* austenite (elemental iron), uniaxial [110] strain of -1%: AM05 near-Fermi-level density of states (DOS, window half-width ≈ 0.2 eV) 1.160 states/eV per atom, avg. Fermi velocity vF 3.247 10⁵ m/s, spin polarization near the Fermi level -3.02 %, largest atomic spin magnetic moment 2.334 μB, strain-induced change in total energy -31.04 meV/atom, uniaxial tensile stress (negative in compression) 11.83 GPa; vs experimental value: unstrained Fe (γ, Fm-3m): ordered moment 0.7 μB (for Fe, neutron diffraction)
* A15 V₃Pt in Pm3̄n, uniaxial [111] strain of -3%: HSE06 hybrid DFT near-Fermi-level density of states (DOS, window half-width ≈ 0.2 eV) 0.894 states/eV per atom
* RhLi₇ in Fm3̄m: GAM near-Fermi-level density of states (DOS, window half-width ≈ 0.2 eV) 0.436 states/eV per atom
* Y2Mn3CoPb4 in P-4m2: r2SCAN meta-GGA (remark: not the ground state; doubtful: two programs disagree under PBEsol) near-Fermi-level density of states (DOS, window half-width ≈ 0.2 eV) 0.456 states/eV per atom, spin polarization near the Fermi level -44.66 %